Calculations on the (010) surface of Al2PAs (Cm) (6.0 Å film) with PET-OMAD-S (machine-learned potential) yield a surface energy of 0.9 J/m².